According to r2SCAN, Sr3(BO3)2 (space group C2/m) has an elastic tensor component C44 of 20.7 GPa, an elastic tensor component C55 of 57.7 GPa, an elastic tensor component C66 of 27.7 GPa, an elastic tensor component C15 of 34.1 GPa, an elastic tensor component C25 of -2.1 GPa and an elastic tensor component C35 of -4.0 GPa.
According to r2SCAN, Y2MgPt4Ge3 (space group P-4m2) has an Im ε_inter at ħω = 0.5 eV of 74, an Im ε_inter at ħω = 0.75 eV of 41, an Im ε_inter at ħω = 1 eV of 24, an Im ε_inter at ħω = 1.25 eV of 19, an Im ε_inter at ħω = 1.5 eV of 14 and an Im ε_inter at ħω = 2 eV of 10.